Simulation summary

Compound; System; Functional; Remark; Areal density of O(film)–Rh(electrode) contacts [per nm²]; Shortest distance from a film oxygen atom to an electrode rhodium atom [Å]; Average contact length d_avg from oxygen in the film to rhodium in the electrode [Å]; Areal density of Hf(film)–Rh(electrode) contacts [per nm²]; Shortest distance from a film hafnium atom to an electrode rhodium atom [Å]; Average contact length d_avg from hafnium in the film to rhodium in the electrode [Å]
Pca2_1 Hf₀.₅Zr₀.₅O₂(111) ferroelectric capacitor with Rh(111) electrodes under short-circuit boundary conditions; 6 cation planes thick, ordered alloy, fcc Rh strained to fit the film, abrupt single-domain model, polarization counted from cubic fluorite, with 1/2 O removed for each outermost cation at its top interface, polarized toward the top interface, at the interface that the polarization points toward; r2SCAN+rVV10; not checked against measurements; 2.2; 2.16; 2.16; 19.9; 2.56; 3.18